Simulation summary

Within HSE06 hybrid DFT, La on Si's site near the interface of nitrided SiO2 on the polar faces of 4H-SiC (interface 1 of nitrided SiO2 on Si-face 4H-SiC (0001), 2.9 Å into the 4H-SiC) (remark: one site in one model; a metastable level) is found to have a (+2/+1) charge transition level above the VBM of 4H-SiC of 0.53 eV and a (+1/0) charge transition level above the VBM of 4H-SiC of 0.39 eV.